crystal & case & functional & remark & result \\
\hline
Si(110), with one H on each top Si atom & etch step (*Si)(*SiH)2SiCl + Cl(g) → (*SiH)2SiCl2 + *Si• (Cl• breaking the Si-Si back bond), 1.25 nm² cell & r²SCAN+rVV10 & not checked against measurements; without the halogen atom's spin-orbit coupling & reaction energy from the separated reactants to the product -1.73 eV \\
dissociation of adsorbed HCl into Cl* and H* on Ir(111) at a Cl precoverage of 6.8 nm⁻² & lateral cell area: 1.03 nm² & RPBE//rev-vdW-DF2 & not checked against measurements; an adsorbed state may be short-lived & reaction energy at infinite separation of the adsorbed species -0.41 eV \\
the reaction Al(CH3)Br* → AlBr* + CH3* on W(110) & - & RPBE//rev-vdW-DF2 & this method puts whole depositions too far uphill; a bond is so stretched that an adsorbate may be little more than its pieces & reaction energy at infinite separation of the adsorbed species -0.10 eV \\
surface reaction SiH$_{3}$Cl_ads → SiH$_{3}$_ads + Cl_ads on C54-type TiSi$_{2}$(131) terminated by both Si and Ti atoms (axis convention a < b < c) & - & rev-vdW-DF2 & not checked against measurements & reaction energy at infinite separation of the adsorbed species -1.11 eV \\
*CH$_{3}$CH$_{2}$C(O)CHCHCCHCH + *O → *CH$_{3}$CH$_{2}$C(O)CCHCCHCH + *OH on Mo(110) & - & optB88-vdW//rev-vdW-DF2 & not checked against measurements & reaction energy at infinite separation of the adsorbed species 0.68 eV \\
sixfold-coordinated site on the α-AlF$_{3}$ (01-12) surface & ligand transfer F* + BCl3 → Cl* + BFCl2, which hands Cl to a top Al atom (originally bonded to 6 F; already with 2 Cl in place of as many F), A = 1.92 nm² per surface cell & RPBE//r²SCAN+rVV10 & not checked against measurements; a state may be metastable & net reaction energy including product desorption, relative to the separated reactants, for the lowest-energy surface form found 0.51 eV \\
clean GaN(10-10) surface & etch step HBr(g) → Br (on 1 Ga) + H (on 1 N) (HBr splitting its H-Br bond, starting over Ga and N), 0.99 nm² slab model & RPBE//r²SCAN+rVV10 & not checked against measurements & reaction energy from separated reactants to product -2.60 eV \\
bond scission of adsorbed NH$_{3}$ that gives NH$_{2}$* and H* on rhodium (211) & - & optB88-vdW//rev-vdW-DF2 & not checked against measurements & reaction energy at infinite separation of the adsorbed species -0.32 eV \\